Calculated properties

| formula | symmetry | theory | remark | E_vac − E_VBM (G0W0, lowest-energy surface) [eV] | G0W0 electron affinity [eV] |
|---|---|---|---|---|---|
| HfCdY2Rb4O8(20-1) surface | No. 12 | band alignment in G0W0 (on r2SCAN's bands) | about 2.6 eV less on a face of like energy | 4.95 | -0.09 |